Calculated properties

With DFT (r2SCAN), we obtain for interstitial H at the interfaces of SiO2 on both polar surfaces of Al0.25Ga0.75N (amorphous SiO2 on Al0.25Ga0.75N(0001) (metal polarity), interface 1, 1.5 Å into the SiO2, with 1 N bond(s) at charge +1 and 1 Al bond(s) at charge -1) (remark: one site in one model; a metastable level in HSE06; the H stays a proton, with its electrons on the stack's own atoms; the same calculation in HSE06 missed its lab check) a transition level above valence band of Al0.25Ga0.75N (0/-1) of 0.95 eV.